Crystal, Case, Method, "C–O distance in the transition state, breaking bond [angstrom]", "Rigid-slab imaginary frequency at the first-order saddle point, given as a positive number [cm⁻¹]", net atomic Bader charges summed over the adsorbate in the transition state [e], "ZPE correction to Ea,fwd [eV]"
reaction CH3OH* → CH3* + OH* on Ru(10-15) precovered with 1.2 dmbd per nm², "1.69 nm² cell, dmbd: 2,3-dimethylbutadiene", rev-vdW-DF2, 2.01, 573, -0.30, -0.18
dissociation step *HCOOH → *HCO + *OH on the (100) facet of Ir, -, rev-vdW-DF2, 1.87, 272, -0.53, -0.04